Computed values

Mg5Zn3S6SeTe (No. 8) | PBEsol | calculated band gap E_g: 1.3 eV